Compound, Space group, Method, Energy relative to the composition-weighted average of GeO2 and GeSe2 in their P3121 forms [meV atom⁻¹]
GeSeO, P31, SevenNet-0 (machine-learned potential), 118.6